Simulation summary

Task: estimate the r²SCAN-D4/SMD//B3LYP-D4 result for the aqueous cleavage of the Si-C bond of Si(OH)3-CH2SiH3 (a cluster model of SiC or SiCO) by OH⁻ (3 further explicit waters, etchant at 1 mol/L, associative path) (remark: this method missed its lab check).
Answer: Gibbs energy of activation at 25 °C taken as the largest increase from the reactants or any preceding minimum 100.1 kJ mol⁻¹ and log10 of the reaction rate per bond in 1/s from the Eyring equation at 25 °C with 1 M etchant -4.7

Q: What does ωB97M-V/SMD//B3LYP-D4 give for W–O bond cleavage in WO2(OH)-OWO2OH (a cluster model of WO3) by OH⁻ in aqueous solution (1 further explicit water, etchant at 1 mol/L, hydrolysis) (remark: this method missed its lab check; the metal has fewer neighbors than in many solids, so may react far more easily than its film; the metal may hold too few waters; with so few waters the separated reactants lie too high, so the etchant seems too reactive; ωB97M-V's barriers on metals are below measured ones; forms with a further bridge, which can be much lower, were left out)?
A: The Gibbs energy of activation at 25 °C taken as the largest increase from the reactants or any preceding minimum is 5.7 kJ mol⁻¹ and the log10 of the reaction rate per bond in 1/s from the Eyring equation at 25 °C with 1 M etchant is 11.8.

Q: What does rev-vdW-DF2 give for the reaction SiCl2F2* → SiCl2F* + F* on Ni-terminated δ-Ni2Si(100) (axes b < a < c) (remark: not checked against measurements)?
A: The surface reaction energy ΔE, each adsorbate in its own cell is -0.25 eV.

Task: estimate the binary-encounter-Bethe (BEB) theory on Hartree-Fock orbitals with an ωB97M-V threshold result for gaseous Fe(chd)(CO)2 (name: dicarbonyl(1,3-cyclohexadiene)iron) (remark: not checked against measurements; its ionization threshold is unsure; Hartree-Fock's electronic state may differ from DFT's; a ground state's spin is unsure).
Answer: electron-impact TICS at 50 eV 19.2 Å², electron-impact TICS at 70 eV 21.1 Å², electron-impact TICS at 100 eV 21.3 Å², electron-impact TICS at 200 eV 18.0 Å², electron-impact TICS at 500 eV 11.1 Å² and electron-impact TICS at 1000 eV 6.89 Å²

Q: What does r2SCAN meta-GGA give for wz-GaN with a cation-site Lu concentration of 8.33% (film orientation (0001), -1% biaxial strain, single quasi-random Ga44Lu4N48 supercell, mono-domain) (remark: not checked against measurements)?
A: The e33 is 0.79 C m⁻², the e31 is -0.52 C m⁻², the e15 is -0.33 C m⁻² and the piezoelectric modulus e31,f of a laterally clamped film is -0.77 C m⁻².

Q: What does ωB97M-V//ωB97X-D3(BJ) give for the gas-phase dissociative ionization e⁻ + GeCl3(OPh) → GeCl3 + OPh⁺ + 2 e⁻ (remark: not checked against measurements)?
A: The 0 K thermochemical limit for the reaction is 11.38 eV.

Task: estimate the rev-vdW-DF2 result for the reaction (Cp)* → CHCHCHCHCH* on Si-terminated NbSi2(10-12).
Answer: d(C–C) at the saddle point for the bond being cleaved 2.03 Å, imaginary frequency of the transition state (magnitude, rigid slab) 412 cm⁻¹, q_Bader(ads) at the TS -1.48 e and ΔZPE‡ (forward) -0.09 eV

Q: What does HSE06 hybrid DFT give for phosphorus replacing aluminum in wurtzite aluminum nitride (minimum-energy configuration at every charge state) (remark: not checked against measurements)?
A: The lowest of the three principal elastic dipole components, charge +2, Fermi level pinned to the VBM (positive = lattice dilation) is -12.9 eV, the second-largest principal value of the elastic dipole tensor P_ij at q = +2 with the Fermi level at the valence band edge (positive sign for expansion) is -12.9 eV and the largest elastic dipole eigenvalue at charge +2, Fermi energy at the valence-band maximum (positive if the lattice expands) is 6.2 eV.

Task: estimate the HSE06 on r²SCAN geometries result for 4H-SiC (P63mc) with As on 6.25% of the Si sites (3.0×10²¹ cm⁻³) (periodic array of neutral dopants, site beside 4 C (quasi-cubic), at the undoped r2SCAN lattice, site symmetry 3m, no spin-orbit coupling) (remark: not checked against measurements; another form is close in energy, and other methods may prefer it; the Fermi level is uncertain).
Answer: E_F relative to the CB edge 0.418 eV

Task: estimate the B2GP-PLYP-D3(BJ)//ωB97X-D3(BJ) result for PbOF⁻ formation by electron attachment to gas-phase PbOF2 with loss of a neutral fluorine atom (remark: not checked against measurements).
Answer: 0 K thermochemical limit for the reaction -0.86 eV

Task: estimate the r²SCAN+rVV10 on rescaled rev-vdW-DF2 geometries result for substitutional Br at a site 3.9 Å below the Pd(100) surface (remark: the same calculation in rev-vdW-DF2 missed its lab check on pure metals).
Answer: substitution energy ΔE_sub (Br source: HBr gas minus 0.5 H2, Pd sink: solid Pd) 1.51 eV

Task: estimate the scalar-relativistic ωB97M-V result for an isolated pair of neutral As and Lu atoms (lowest electronic state found, relative to the separate atoms) (remark: not checked against measurements).
Answer: two-body interaction energy at 1.4 Å separation 30.75 eV, two-body interaction energy at 1.5 Å separation 19.78 eV, two-body interaction energy at 1.6 Å separation 12.45 eV, two-body interaction energy at 1.8 Å separation 3.804 eV, two-body interaction energy at 2 Å separation -0.276 eV and two-body interaction energy at 2.2 Å separation -1.887 eV